DFT results

| Compound | Space group | System | Functional | Remark | Result | experimental value |
|---|---|---|---|---|---|---|
| silver indium selenide | R-3m | - | r2SCAN | - | density 7.00 g/cm³; energy above competing phases 66 meV/atom; cohesive energy 3.05 eV/atom; states at Fermi level 0.15 per eV per atom | AgInSe2 (I-42d): cohesive energy = 3.122 eV per atom (heat of atomization); AgInSe2 (chalcopyrite, I-42d): density = 5.81 g/cm³ (X-ray) |
| Co1 F7 Ni1 Sc1 | C2221 | - | r2SCAN+U | - | computed band gap 3.91 eV | - |
| LaMo2O6 | Pc | - | r2SCAN+U | - | net moment 0.00 μB/atom | - |
| O13 Sn4 Ta3 Y1 | P1 | - | HSE06 | - | computed band gap 2.24 eV | - |
| Hf2 Mn1 Mo1 N2 | Pmma | double counting: following, bands: pbesol, kelvin: 600 | PBEsol+DMFT at 600 K | - | magnetic ions' share of the states at the poorer edge of the gap by DMFT, taken as 0 if there is no gap or a wide band sets it 0.00 % | - |
| Mo1 Ni4 P1 | P21/m | - | r2SCAN | the magnetic order is undecided | net moment 0.24 μB/atom | - |
| Ca4 O2 Si1 | P4/nmm | - | r2SCAN | - | density 2.58 g/cm³; energy above competing phases 78 meV/atom; cohesive energy 4.68 eV/atom | - |
| Cu3 O4 Sr1 | Pm-3n | - | r2SCAN+U | - | net moment 0.00 μB/atom | - |
| Ca3IrO5 | Pnnm | - | r2SCAN+rVV10 | - | computed band gap 0.34 eV | - |
| Cs1 Te2 Ti1 | R-3m | - | r2SCAN | - | largest atomic moment 0.91 μB; magnetisation 0.00 T; lead of parallel spins over the best other order -2 meV per magnetic atom | - |
| FeGa2 | Fddd | - | r2SCAN | - | computed least direct gap 0.57 eV | - |
| Cu1 Ga1 Ge1 P3 | Pmna | - | r2SCAN+rVV10 | - | net moment 0.00 μB/atom | - |
| I2 Pt1 Sr2 | P-3m1 | - | HSE06 | - | computed least direct gap 2.47 eV | - |
| Ni1 Rb2 Se3 | C2/m | - | r2SCAN | - | volume 33.7 Å³/atom | - |
| ordered Ba0.5Ca0.5ZrO3 | Imm2 | - | AFQMC on cohesion (with the RPA's size correction) | - | cohesive energy by AFQMC 6.85 eV per atom; share of the cohesive energy that comes from correlation 32 % | - |
| P4 Sr3 Y2 | I4/mmm | - | r2SCAN | - | largest atomic moment 0.16 μB; magnetisation 0.02 T; size of the spin polarisation at Fermi level 45 %; lead of parallel spins over the best other order 5 meV per magnetic atom | - |
| InGaS3 | P61 | (11-20) surface | r2SCAN+rVV10 | - | surface energy 0.56 J/m2 | - |
| ordered Ba0.25Sr0.25Ca0.5ReO3 | P42mc | - | HSE06 | - | density 8.39 g/cm³; energy above competing phases 41 meV/atom | - |
| Hf8C2N3 | C2/m | (310) surface | r2SCAN | - | surface energy 2.44 J/m2 | - |
| Ru2 Ta1 V1 | I4/mmm | - | PBEsol | - | volume 14.4 Å³/atom | - |
| NaCa6Mn7Te14 | P-3 | - | r2SCAN | the magnetic order is undecided | largest atomic moment 4.49 μB; magnetisation 0.50 T; size of the spin polarisation at Fermi level 100 %; lead of parallel spins over the best other order -1 meV per magnetic atom | - |
| C14 Mg13 N28 Rh1 | P-3m1 | - | PBEsol | - | net moment 0.02 μB/atom | - |
| Co1 La2 Zn4 | P4/nmm | - | r2SCAN | - | energy of formation -0.22 eV/atom | - |
| GdSc3O6 | Pbca | - | r2SCAN | - | energy of formation -3.80 eV/atom | - |
| Al2 As4 Sr3 | C2/c | - | r2SCAN | - | net moment 0.00 μB/atom | - |
| Bi1 Ca2 N3 Sr1 | C2/m | - | r2SCAN | - | energy of formation -0.83 eV/atom | - |
| WMo2N3 | P63/mcm | - | r2SCAN | - | energy of formation -0.40 eV/atom | - |
| Al2 Cr1 Mn1 Ti4 | P-4m2 | - | r2SCAN | - | shear modulus 66 GPa; Young's modulus 163 GPa | - |
| Co7 Si1 | Fmm2 | - | r2SCAN | - | energy of formation -0.05 eV/atom | - |
| Cd1 Mo1 S2 | P-6m2 | - | r2SCAN | - | energy of formation -0.66 eV/atom | - |
| Mn1 N2 Sr1 | I-42d | - | r2SCAN | - | net moment 0.75 μB/atom | - |
| In1 Ni2 Pd11 Te4 | P4/mmm | double counting: fixed, bands: pbesol, kelvin: 600 | PBEsol+DMFT at 600 K with a fixed double counting | - | magnetic ions' share of the states at the poorer edge of the gap by DMFT, taken as 0 if there is no gap or a wide band sets it 0.00 % | - |